Ti in place of one Ir atom 0.7 Å below the stepped Ir(211) surface was studied in RPBE on rescaled rev-vdW-DF2 geometries (remark: the same calculation in rev-vdW-DF2 missed its lab check on pure metals), where its substitution energy E_sub (Ti on the Ir site, elemental solid reference states) equals -2.54 eV and its segregation energy ΔE_seg referenced to a like site 4.6 Å beneath the surface (negative values favour this site) equals -0.12 eV.
Within RPBE on rescaled rev-vdW-DF2 geometries, N in place of one Al atom 5.7 Å below the Al-terminated NiAl(100) surface (N relaxes off the site) (remark: the same calculation in rev-vdW-DF2 missed its lab check on pure metals; the clean slab may be magnetic; run without spin, though it may be magnetic) is found to have a substitution energy E_sub with NH3 gas minus 3/2 H2 as the N reservoir and solid Al as the Al reservoir of 4.54 eV.
Hf substituting for one Si atom at a depth of 0.3 Å in Ni/Si-terminated NiSi(111) (lattice parameters b < a < c) was studied in BEEF-vdW on rescaled rev-vdW-DF2 geometries (remark: the same calculation in rev-vdW-DF2 missed its lab check on pure metals), where its substitution energy E_sub (Hf on the Si site, elemental solid reference states) equals -0.27 eV and its segregation energy ΔE_seg referenced to a like site 4.9 Å beneath the surface (negative values favour this site) equals -0.71 eV.
Within rev-vdW-DF2, C_Mo in Mo(111) (site depth 5.2 Å) (carbon relaxes away from the ideal site) (remark: this method missed its lab check on pure metals) is found to have a formation energy of substitutional C at the Mo site with respect to CH4(g) − 2 H2(g) and Mo(s) of 3.79 eV.
Within rev-vdW-DF2, Si in place of one Ti atom 1.8 Å below the Si-terminated C54-TiSi2(111) surface (c > b > a cell setting, Si does not stay on the site when relaxed) (remark: this method missed its lab check on pure metals; the clean surface is partly reconstructed) is found to have a substitution energy E_sub (Si on the Ti site, elemental solid reference states) of 3.54 eV and a segregation energy ΔE_seg referenced to a like site 4.7 Å beneath the surface (negative values favour this site) of -0.51 eV.
Sb in place of one Mo atom 1.5 Å below the Si-terminated Mo3Si(110) surface (Sb relaxes off the site) was studied in rev-vdW-DF2 (remark: this method missed its lab check on pure metals), where its substitution energy E_sub with SbH3 gas minus 3/2 H2 as the Sb reservoir and solid Mo as the Mo reservoir equals -0.48 eV and its segregation energy ΔE_seg referenced to a like site 4.1 Å beneath the surface (negative values favour this site) equals -2.04 eV.
Within r2SCAN+rVV10 on rescaled rev-vdW-DF2 geometries, one copper atom incorporated on the aluminum sublattice of IrAl at 4.4 Å below the Al/Ir-terminated (110) face (remark: the same calculation in rev-vdW-DF2 missed its lab check on pure metals) is found to have a substitution energy E_sub (Cu on the Al site, elemental solid reference states) of 2.18 eV.
Within BEEF-vdW on rescaled rev-vdW-DF2 geometries, Si_Ru in Ru(10-11) (site depth 4.4 Å) (remark: the same calculation in rev-vdW-DF2 missed its lab check on pure metals) is found to have a substitution energy E_sub (Si on the Ru site, elemental solid reference states) of -0.43 eV.
Si in place of one Nb atom 4.1 Å below the Si-terminated NbSi2(10-12) surface was studied in r2SCAN+rVV10 on rescaled rev-vdW-DF2 geometries (remark: the same calculation in rev-vdW-DF2 missed its lab check on pure metals), where its substitution energy E_sub (Si on the Nb site, elemental solid reference states) equals 4.43 eV.
S in place of one Rh atom 2.2 Å below the stepped Rh(211) surface (S relaxes off the site) was studied in BEEF-vdW on rescaled rev-vdW-DF2 geometries (remark: the same calculation in rev-vdW-DF2 missed its lab check on pure metals; metastable, as the impurity lies over 1 eV lower away from the site), where its E_f(S_Rh) referenced to H2S(g) − H2(g) and solid Rh equals 0.58 eV.
As_Mo defect 1.7 Å beneath the Si-terminated hexagonal MoSi2(10-11) surface (arsenic relaxes away from the ideal site) was studied in r2SCAN+rVV10 on rescaled rev-vdW-DF2 geometries (remark: the same calculation in rev-vdW-DF2 missed its lab check on pure metals; metastable, as the impurity lies lower away from the site), where its substitution energy E_sub with AsH3 gas minus 3/2 H2 as the As reservoir and solid Mo as the Mo reservoir equals 1.38 eV and its segregation energy ΔE_seg referenced to a like site 4.6 Å beneath the surface (negative values favour this site) equals -3.21 eV.
Ga in place of one Cu atom in the top plane of the Cu(111) surface was studied in BEEF-vdW on rescaled rev-vdW-DF2 geometries (remark: the same calculation in rev-vdW-DF2 missed its lab check on pure metals), where its substitution energy E_sub with GaH3 gas minus 3/2 H2 as the Ga reservoir and solid Cu as the Cu reservoir equals -2.03 eV and its segregation energy ΔE_seg referenced to a like site 4.1 Å beneath the surface (negative values favour this site) equals -0.33 eV.
Ru substituting for one Al atom at a depth of 4.0 Å in Al-terminated Al3Ta(110) was studied in r2SCAN+rVV10 on rescaled rev-vdW-DF2 geometries (remark: the same calculation in rev-vdW-DF2 missed its lab check on pure metals), where its substitution energy E_sub (Ru on the Al site, elemental solid reference states) equals 1.34 eV.
Within BEEF-vdW on rescaled rev-vdW-DF2 geometries, O substituting for one Rh atom at a depth of 4.3 Å in Al/Rh-terminated RhAl(110) (oxygen relaxes away from the ideal site) (remark: the same calculation in rev-vdW-DF2 missed its lab check on pure metals; run without spin, though it may be magnetic) is found to have an E_f(O_Rh) referenced to H2O(g) − H2(g) and solid Rh of 3.01 eV.
Rh_Zr substitutional defect in amorphous ZrB2 (mean of the per-site values) was studied in r2SCAN (remark: not checked against measurements; a learned potential made the glass), where its E_sub with μ_Rh and μ_Zr set to the bulk elements equals 1.34 eV.
Within BEEF-vdW on rescaled rev-vdW-DF2 geometries, one hafnium atom incorporated on the cobalt sublattice of CoSi at 4.3 Å below the Co/Si-terminated (100) face (remark: the same calculation in rev-vdW-DF2 missed its lab check on pure metals; the clean slab may be magnetic) is found to have a Hf-for-Co substitutional energy E_subst (reference states: pure solid Hf, pure ferromagnetic solid Co) of 2.62 eV.
S in place of one Rh atom 3.3 Å below the Si-terminated MnP-type RhSi(011) surface (axes b < a < c) was studied in BEEF-vdW on rescaled rev-vdW-DF2 geometries (remark: the same calculation in rev-vdW-DF2 missed its lab check on pure metals), where its E_f(S_Rh) referenced to H2S(g) − H2(g) and solid Rh equals 2.90 eV.
Within BEEF-vdW on rescaled rev-vdW-DF2 geometries, one magnesium atom replacing aluminum in the uppermost plane of the aluminum-terminated (001) face of theta-CuAl2 (remark: the same calculation in rev-vdW-DF2 missed its lab check on pure metals; run without spin, though it may be magnetic) is found to have a substitution energy E_sub (Mg on the Al site, elemental solid reference states) of -0.25 eV and a segregation energy ΔE_seg referenced to a like site 4.7 Å beneath the surface (negative values favour this site) of -0.30 eV.
N substituting for one Ru atom at a depth of 2.1 Å in Al/Ru-terminated RuAl(110) (nitrogen relaxes away from the ideal site) was studied in r2SCAN+rVV10 on rescaled rev-vdW-DF2 geometries (remark: the same calculation in rev-vdW-DF2 missed its lab check on pure metals; the slab may have a lower magnetic state), where its substitution energy E_sub with NH3 gas minus 3/2 H2 as the N reservoir and solid Ru as the Ru reservoir equals 2.44 eV and its segregation energy ΔE_seg referenced to a like site 4.2 Å beneath the surface (negative values favour this site) equals -0.50 eV.
Within RPBE on rescaled rev-vdW-DF2 geometries, I substituting for one Si atom at a depth of 4.5 Å in Si-terminated IrSi(011) (lattice parameters b < a < c) (remark: the same calculation in rev-vdW-DF2 missed its lab check on pure metals; a whole plane shifted sideways, so it may depend on the slab's size) is found to have an E_sub (I from HI(g) − ½H2(g), Si to Si(s)) of 3.95 eV.
Within rev-vdW-DF2, Ru_Si in NiSi2(111) (Si-terminated, top-plane site) (ruthenium relaxes away from the ideal site) (remark: this method missed its lab check on pure metals) is found to have a substitution energy E_sub (Ru on the Si site, elemental solid reference states) of 0.21 eV and a segregation energy ΔE_seg referenced to a like site 4.6 Å beneath the surface (negative values favour this site) of -0.02 eV.
Within RPBE on r2SCAN geometries, Mo_Ni substitutional defect in amorphous Ni60Nb40 (mean of the per-site values) (remark: not checked against measurements; a learned potential made the glass; only 2 sites gave a value) is found to have an E_sub with μ_Mo and μ_Ni set to the bulk elements of 1.04 eV.
Within r2SCAN+rVV10 on rescaled rev-vdW-DF2 geometries, I replacing one Si atom at a depth of 3.5 Å in Ni-terminated δ-Ni2Si(100) (axis convention b < a < c, I relaxes away from the substitutional site) (remark: the same calculation in rev-vdW-DF2 missed its lab check on pure metals; the clean slab may be magnetic; a host atom moved far off its site) is found to have an E_sub (I from HI(g) − ½H2(g), Si to Si(s)) of 3.93 eV.